Simulation summary

- (100) surface of molybdenum, initially bare, with 2.5 chlorine atoms added per square nanometer, recoil ejection of Cl from the surface, outermost surface Cl, 2-fold coordinated to Mo, one run after a 4.989 eV kick straight out along the normal, lateral cell area 0.79 nm², 0 K: r2SCAN molecular dynamics (remark: the fragment may still share charge with the slab where its flight was stopped) local moment μ_Cl (within atomic spheres, t = 10.13 fs) 0.00 Bohr magnetons, local moment μ_Cl (within atomic spheres, t = 22.11 fs) 0.00 Bohr magnetons, local moment μ_Cl (within atomic spheres, t = 36.32 fs) 0.00 Bohr magnetons, local moment μ_Cl (within atomic spheres, t = 50.33 fs) 0.00 Bohr magnetons, local moment μ_Cl (within atomic spheres, t = 70.07 fs) 0.00 Bohr magnetons
- initially bare cubic TaN(100), then modified (added Cl: 10.4 per nm²), recoil ejection of Cl from the surface, outermost Cl coordinated to 1 Ta of the surface, one run after a 5.141 eV kick straight out along the normal, lateral cell area 0.77 nm², 0 K: r2SCAN molecular dynamics local moment μ_Cl (within atomic spheres, t = 9.92 fs) 0.00 Bohr magnetons, local moment μ_Cl (within atomic spheres, t = 21.26 fs) 0.00 Bohr magnetons, local moment μ_Cl (within atomic spheres, t = 34.33 fs) 0.00 Bohr magnetons, local moment μ_Cl (within atomic spheres, t = 49.64 fs) 0.11 Bohr magnetons, local moment μ_Cl (within atomic spheres, t = 66.46 fs) 0.23 Bohr magnetons, local moment μ_Cl (within atomic spheres, t = 88.92 fs) 0.34 Bohr magnetons